YMg2CSb (P4/mmm, No. 123) by PET-OMAD-S (machine-learned potential) → lowest Γ-point phonon frequency excluding acoustic modes (imaginary reported as negative) 64.61 cm^-1
Ni2CoHfSi4 (Pm, No. 6), +2% [100] uniaxial strain by PBEsol → lattice parameter along the a axis 5.356 Å, lattice parameter b 3.643 Å, c-axis length 5.412 Å, ρ 7.512 g/cm³, mean nearest-neighbor separation 2.322 Å, distance from cobalt to the closest atom in its first coordination shell 2.192 Å
YGaIn4N6 (Cm, No. 8) by GFN1-xTB (tight binding) → Voigt–Reuss–Hill shear modulus 19.60 GPa, Young's modulus (Voigt–Reuss–Hill average) 53.09 GPa, ν_H 0.354, longitudinal sound speed in the polycrystalline material 3.471 km s⁻¹, transverse acoustic velocity v_T in polycrystalline form 1.650 km s⁻¹, θ_D from elastic constants 232.1 K
ordered Mg0.5Zn0.5O (P3m1, No. 156) by RPBE (remark: doubtful: it includes the strain energy of another functional's geometry) → energy relative to the Pmm2 phase -61.85 meV per atom
PdCo5 (R32, No. 155), -3% [1-100] uniaxial strain by SevenNet-0 (machine-learned potential) → strain energy 4.333 meV per atom, uniaxial normal stress (compression negative) -4.255 GPa
La3Si2 (P4/mbm, No. 127), at a pressure of 4 GPa by RPBE → cell volume per atom 27 A^3/atom
cubic TiSrO3 (Pm-3m, No. 221), (111) biaxial strain, ε = -3% by PBEsol → m_e* 0.51 m₀; vs lab value: TiSrO3 (Pm-3m): electron mass 1.3 m_e (density-of-states, degenerate n-type, Schottky barrier tunnelling)
GaSb (Cmcm, No. 63) by r²SCAN+D3(BJ) → DOS within ~0.4 eV of E_F 0.366 states/eV per atom
rutile NiF2, (001) biaxial strain, ε = -1.6% by PBE+U → maximum site-projected spin moment 1.766 μB; vs lab value: unstrained NiF2 (tetragonal, P42/mnm): ordered moment 2 μB (for Ni, 23 K)
AlGaV4B4 (Cmmm, No. 65) by WC → computed E_g 0.0 eV
YSeH (P-6m2, No. 187), (0001) biaxial strain, ε = +1.5% by LDA → m_e* 0.27 m₀
WS2 (P63/mmc, No. 194), +1% [11-20] uniaxial strain by PET-MAD-S 1.6+D3(BJ) (machine-learned potential) → strain energy 1.368 meV per atom, uniaxial normal stress (compression negative) 2.398 GPa
MoTiN2 (P63/mmc, No. 194), (0001) biaxial strain, ε = -3% by AM05 → DOS within ~0.2 eV of E_F 0.554 states/eV per atom, strain energy 40.96 meV per atom, average in-plane stress (σ_xx + σ_yy)/2 (tensile > 0) -24.13 GPa
Lu2InGaO6 (P-3m1), on the lattice of Sc2InGaO6 by vdW-DF-C09 → m_e* 0.26 m₀
ZnMg5O6 (Cmmm, No. 65), (001) plane strained biaxially by +1%, remaining dimensions unchanged by LDA → computed direct band gap 3.626 eV
Hf2SnSiO8 (I-4m2), -1% biaxial strain in the (001) plane by r2SCAN → perpendicular strain ε_⊥ along the (001) normal 0.672 %